First-principles data

At the HSE06 level, C on O's site with added H near the interface of amorphous Al2O3 on amorphous InGaZn4O7 (6.6 Å into the amorphous InGaZn4O7 from interface 1) (remark: one site in one model; includes a wider rearrangement of the stack; the passivant doesn't stay bonded at the defect; not checked against measurements) shows a binding energy (positive if bound) relative to interstitial H 6.9 Å into the amorphous InGaZn4O7, Fermi level at the CBM of amorphous InGaZn4O7 of -0.18 eV.